Computed values

GGA-PBEsol gives NaO (P-62m) a formation energy of -1.1 eV per atom. In the lab, NaO (P-62m) shows a formation enthalpy of -513.2 kJ/mol for Na2O2, or -1.33 eV/atom (hexagonal, 298 K).
HSE06@PBE gives the neutral oxygen vacancy (V$_{\mathrm{O}}$) in ZnGa$_2$O$_4$ spinel (28-atom cell) a theoretical widest gap near the Fermi level of 2.070 eV and a theoretical gap between filled and empty levels of 2.070 eV.